Sc$_{7}$P$_{3}$ in P6$_{3}$mc was studied in r2SCAN+rVV10//rev-vdW-DF2 (remark: only collinear orders in a small cell were searched), where its net magnetic moment per formula unit equals 1.07 μB and its largest atomic moment equals 0.26 μB.
Within optB88-vdW//rev-vdW-DF2, Magnéli phase V$_{5}$O$_{9}$ in P$\bar{1}$ (remark: open d shells are described poorly without a U; only collinear orders in a small cell were searched) is found to have a net magnetic moment per formula unit of 7 μB and a largest atomic moment of 1.49 μB.